compound, symmetry, theory, result
I₃Rh, "C2/m, monoclinic", r2SCAN+rVV10, mean Bader basin volume (Rh) 16.2 Å³; mean Bader basin volume (I) 38.0 Å³
H₆K₄Ra, "Cmcm, orthorhombic", r²SCAN, mean Bader basin volume (K) 24.0 Å³; mean Bader basin volume (Ra) 34.7 Å³; mean Bader basin volume (H) 20.0 Å³